yttrium and tungsten co-doped HfO2, antipolar orthorhombic phase (Pbca), at 6.25% and 3.12% of cation sites, respectively, zero stress, one Hf29Y2WO64 special quasirandom structure (SQS) by r2SCAN+rVV10 -> effective coordination number of Y 6.9, average bond distance of Y to its bonded neighbors 2.262 Å, effective coordination number of Hf 6.8, average bond distance of Hf to its bonded neighbors 2.133 Å, effective coordination number of W 6.6, average bond distance of W to its bonded neighbors 1.982 Å